Computed values

Q: What does DFT (r2SCAN) give for orthorhombic LaMgPd in Pmma?
A: The small-sphere absorption in water over the 400–700 nm range is 25 μm²/μm³ and the small-sphere absorption in water over the 700–1350 nm range is 5.8 μm²/μm³.